DFT results

α-quartz GeO2 in P3121, interstitial Cl by r2SCAN (remark: this charge state isn't settled) -> distance from the Cl atom to its nearest neighbour, O (charge +5) 1.42 Å, distance from the Cl atom to its nearest neighbour, O (charge +3) 1.59 Å, distance from the Cl atom to its nearest neighbour, O (charge 0) 2.37 Å, distance from the Cl atom to its nearest neighbour, Ge (charge -1) 2.33 Å